Simulation summary

Formula; Symmetry; Case; Method; Remark; Result; experimental value
AlP; P42/mnm; -; r²SCAN; -; "VRH shear modulus G 35.73 GPa; isotropic Young's modulus in the Voigt–Reuss–Hill (VRH) scheme 93.83 GPa; elastic stiffness coefficient c11 112.5 GPa; elastic stiffness coefficient c12 67.21 GPa; elastic stiffness coefficient c13 56.83 GPa"; -
ReNi5; Cmmm; -; r²SCAN; -; lowest Γ-point phonon frequency excluding acoustic modes (imaginary reported as negative) 154.9 cm^-1; -
In3ScAl2Sb6; Pmm2; -; GGA-PBEsol; -; lowest Γ-point phonon frequency excluding acoustic modes (imaginary reported as negative) 24.43 cm^-1; -
tetragonal Si₃Ge₂Sn; I4̄m2, no. 119; +2.4% [001] uniaxial strain; LDA (VWN); -; calculated band-gap energy 0.17 eV; -
trigonal HfTiVN₃; P3m1, no. 156; -; HSE; -; calculated band-gap energy 0.00 eV; -
AgAuSn; I4mm; -; HISS; without LO-TO splitting; highest phonon wavenumber at q = 0 (without LO–TO splitting) 154 cm^-1; -
tetragonal LiAcPb₂Se₄; I4/mmm, no. 139; -; r²SCAN; -; E_form -1.32 eV per atom; -
tetragonal Li₂O; P4₂/mnm, no. 136; -; HSE; -; calculated direct band gap 5.219 eV; -
Ti6AuPd; Pm-3; -; GGA-PBEsol; -; calculated band-gap energy 0.00 eV; -
cubic LiTiRhPb; F4̄3m, no. 216; -; GGA-PBEsol; -; "Hill-averaged Poisson ratio 0.334; polycrystalline longitudinal sound velocity 4.483 km/s; transverse elastic wave velocity in the polycrystal 2.240 km/s; Θ_D (elastic) 298.4 K"; -
V3IrPt2; C2/m; -; GGA-PBEsol; -; Θ_D (elastic) 446.8 K; -
Cs2SnI3Br; I4mm; -; SevenNet-0 (machine-learned potential); -; atomic volume 53.1 Å³ per atom; -
orthorhombic Ga₂Al₂As₃P; Fmm2, no. 42; -; GGA-PBEsol; without LO-TO splitting; highest phonon wavenumber at q = 0 (without LO–TO splitting) 411 cm^-1; -
rhombohedral BaBiO₃; -; applied [11̄00]–[0001] shear of +1.12%; r²SCAN; doubtful: the cells may differ in a second way, such as a distortion that only some of them made, so their differences needn't come from the stated change; "average nearest-neighbor distance 2.258 Å; shortest Bi–X distance (X in the first shell) 2.121 Å; maximum distance from Bi to its first-shell neighbors 2.305 Å"; -
orthorhombic Cs₂H₄AsP; Imm2, no. 44; -; GGA-PBEsol; -; "m_h* (harmonic average over directions) 0.531 mₑ; VRH shear modulus G 8.63 GPa; isotropic Young's modulus in the Voigt–Reuss–Hill (VRH) scheme 21.19 GPa; maximum phonon frequency at Γ (simulation cell) 2188 cm^-1; formation energy referenced to the Amm2 phases of CsH₂As and CsH₂P 1.013 meV/atom; Hill-averaged Poisson ratio 0.228"; -
MgGeO3; P21/m; -; r2SCAN+rVV10; -; E_form -2.36 eV per atom; MgGeO3 (phase not stated): formation enthalpy = -1208.3 kJ/mol, or -2.5046 eV/atom (298 K)